DFT results

[PBE0-D3(BJ)] gas-phase reaction B(OEt)3 + HF → BF(OEt)2 + EtOH: absolute value of the TS imaginary frequency = 881 cm^-1, F···H separation in the TS structure for the bond undergoing scission = 1.220 Å, B···O separation in the TS structure for the bond undergoing scission = 1.521 Å, transition-state O-H bond length (bond being formed) = 1.137 Å, transition-state B-F bond length (bond being formed) = 1.796 Å
[RPBE//rev-vdW-DF2] bond scission of adsorbed Al(C2H5)2 that gives Al(C2H5)* and C2H5* on the Al-terminated (100) surface of RuAl (remark: this method puts whole depositions too far uphill): energy change of the surface reaction, each species adsorbed on its own = 0.19 eV
[DD-RSH-CAM] c-indium sesquioxide, Nb incorporated on the In sublattice (NbIn), on the 24d site with 6 O neighbours at a mean 2.19 Å (remark: a further charge may be stable): maximum stable charge state = 2 e, lowest stable charge state = 0.00 e
[r²SCAN] Ta at the Ru(0001)/TiN(111) coincidence interface with N-terminated TiN, one solute atom per 1.01 nm², matched at 16:13 surface cells, rotated by 13.9°, TiN strained by 0.3% and 0.3% (remark: not checked against measurements; an idealized interface, with no sites tried inside the TiN): minimum segregation energy over all sites, relative to a substitutional site in bulk Ru (negative if bound) = -1.79 eV
[r²SCAN] ruthenium monosilicide (RuSi) (Pm-3m): clamped-ion bulk modulus under uniform strain = 280 GPa
[DFT-LDA] monoclinic (P21/c) HfO2 with Al on 12.5% and Ce on 6.25% of cation sites and compensating vacancies on 3.12% of O sites, stress-free, one quasi-random Hf26Al4Ce2O62 cell: average clamped static dielectric constant = 18.6, minimum principal static dielectric constant (clamped, constant strain) = 15.9, median principal value of the static relative permittivity tensor, constant strain = 18.6, maximum principal static dielectric constant, strain-clamped = 21.4
[r²SCAN] elemental silicon (Si), Mn interstitial (Mn_i), in the lowest form on its migration path (remark: this method missed its lab check): V_rel (q = +1, EF = VBM) = 5.7 Å³, V_rel (q = +1, EF = CBM) = 2.8 Å³
[transition-state theory on rev-vdW-DF2//r²SCAN+rVV10] wurtzite-structure (B4) CoO(0001) with 5.7 bridging OH per nm², standing in for the native oxide of cobalt, reaction C6H6N* + H2O → aniline + OH* at a full inhibitor layer of aniline (bound by aniline + OH* → C6H6N* + H2O; 3.6 per nm²), 1.40 nm² cell, gas at 10 Pa (remark: r2SCAN+rVV10 missed its lab check on layers' densities and losses; includes a rearrangement of the surface; this method nearly closes the oxide's gap): Arrhenius activation energy Ea with the adsorbed state as initial state, T = 250 °C = 0.19 eV, base-10 logarithm of the unimolecular rate constant from the adsorbed state in s⁻¹ at 250 °C = 11.3